First-principles data

r2SCAN on r2SCAN+rVV10 geometries gives reacted HF (split into F (on Si) and H (on N)) on clean β-Si3N4(0001) surface (adsorbate coverage of 0.67 per nm²) (remark: the surface is metastable, as it has a lower form; other products may be lower) a shift of the vacuum level by the adsorbate (relative to the adsorbate-free surface) of 0.00 eV. r2SCAN on r2SCAN+rVV10 geometries predicts that intact adsorbed TiCl4 on hydroxylated α-Al2O3 (0001) facet with bridge-bonded OH at a surface concentration of 15.3/nm² (adsorbate coverage of 0.73 per nm²) has a shift of the vacuum level by the adsorbate (relative to the adsorbate-free surface) of 1.98 eV. r2SCAN on r2SCAN+rVV10 geometries predicts that reacted Si2H6 (split into SiH3 (on O) and SiH3 (on Hf)) on clean monoclinic HfO2(-111) slab (adsorbate coverage of 0.76 per nm²) (remark: other products may be lower) has a shift of the vacuum level by the adsorbate (relative to the adsorbate-free surface) of -0.03 eV. r2SCAN on r2SCAN+rVV10 geometries gives intact adsorbed SiH(NMe2)3 on amorphous InGaZnO4 with a surface OH density of 6.9 nm⁻² (adsorbate coverage of 0.86 per nm²) (remark: one small patch, and a learned potential made the glass; the surface is metastable, as it has a lower form; at best metastable, as a reacted form is lower) a shift of the vacuum level by the adsorbate (relative to the adsorbate-free surface) of -0.43 eV.